| Compound | Symmetry | Case | Method | Remark | Result |
|---|---|---|---|---|---|
| α-cristobalite SiO2(101) with 4.9 single silanols per nm² | - | band of the Hf-O stretch of OH bonded to Hf (mixed with the bend of OH bonded to Hf; the 2nd highest in wavenumber of 3 such; one mode per cell) at the reacting site before the step Hf-O-H* + SiCl4 → Hf-O-SiCl3* + HCl (earlier: HfCl4 binds at O-H and loses Cl as HCl, then H2O replaces the grafted group's Cl with OH, releasing HCl (three times)), 1.6 nm² cell | r2SCAN+rVV10 | - | mean length of the stretching bonds 1.984 Å; Cartesian force constant between the bond's two atoms (along the bond) 17.5 eV/Å² |
| missing oxygen atom in amorphous In-Ga-Zn oxide with In, Ga and Zn in the atomic ratio 1:2:1 | - | sample #5, 171 atoms | DFT-r2SCAN | a learned potential made the glass; not checked against measurements | mean energy over all O sites, relative to the most stable form found (charge +2, each only locally relaxed) 1.55 eV; standard deviation of the energy over all O sites (charge +2, each only locally relaxed) 0.67 eV |
| gaseous TiH2Cl | - | name: chlorodihydridotitanium | binary-encounter-Bethe (BEB) theory on Hartree-Fock orbitals with an ωB97M-V threshold | not checked against measurements; Hartree-Fock's electronic state may differ from DFT's | total electron-impact ionization cross section at 70 eV 7.98 Å²; total electron-impact ionization cross section at 100 eV 7.61 Å²; total electron-impact ionization cross section at 200 eV 5.92 Å²; total electron-impact ionization cross section at 500 eV 3.44 Å²; total electron-impact ionization cross section at 1000 eV 2.08 Å² |
| ZrCuSi | #62 | crystal structure from r2SCAN, cell edges b, a, c in order of increasing length | r2SCAN + Boltzmann transport with a constant relaxation time | this method missed its lab check on Hall coefficients for a constant mean free path | ordinary weak-field Hall coefficient at 295 K (negative if electron-like) (field along a) 3.65 ×10⁻¹⁰ m³/C; ordinary weak-field Hall coefficient at 295 K (negative if electron-like) (field along b) 4.21 ×10⁻¹⁰ m³/C; ordinary weak-field Hall coefficient at 295 K (negative if electron-like) (field along c) 2.70 ×10⁻¹⁰ m³/C; ordinary weak-field Hall coefficient at 295 K (negative if electron-like) (averaged over directions) 3.52 ×10⁻¹⁰ m³/C |
| bare a-InGaZnO4 | - | Cl atom (bonded to 2 Zn of the surface) of reacted Cl2 (split into Cl (on Zn) and Cl (on O and Zn)), θ = 0.86 nm⁻² | PBEsol ΔSCF on r2SCAN+rVV10 geometries | its lab check passed, but had no case like this; one small patch, and a learned potential made the glass; other products may be lower | core-level Cl 2p3/2 binding energy (from the vacuum level of the adsorbate-free surface, calibrated to one measured line) 205.00 eV |
| silicon | - | Te-vacancy complex, net spin moment: 1 μB for charge -1, 0 μB for charge -2 | DFT-HSE06 | it has rearranged away from the named sites; other motions may carry the capture; the carrier moves to other atoms on the way, and a lower barrier may exist; one vibration describes it poorly; such barriers missed their lab check, and real ones can be far lower | Marcus capture barrier (hole capture at charge -2) 0.52 eV |
| Co(CH2CHCH)(CO)3 adsorbed on the Co(0001) surface | - | - | rev-vdW-DF2 | - | net Bader charge on the adsorbate -1.57 e; work function change on adsorption (one adsorbate per 1.33 nm²) 0.02 eV; highest harmonic wavenumber of the adsorbate 3030 cm-1 |
| loss of one Cl atom from adsorbed MoO2Cl2 to the Mo(110) surface, leaving MoO2Cl* and Cl*, at a hydrogen precoverage of 10.7 atoms per nm² | - | supercell area of 1.12 nm² | r2SCAN+rVV10//rev-vdW-DF2 | the same calculation in rev-vdW-DF2 missed its lab check on clean surfaces' barriers | energy of the transition state relative to the gas-phase reactant -3.98 eV; energy of the transition state less that on the clean surface, both relative to the gas 1.07 eV |